Simulation summary

formula & space group & functional & atomic volume [Å^3/atom] \\
\hline
BiZn$_5$Ba$_4$ & C2/m & optB88-vdW & 32.1 \\
RuLaCa$_2$Sr & P4/mmm & DFT (PBEsol) & 34.5 \\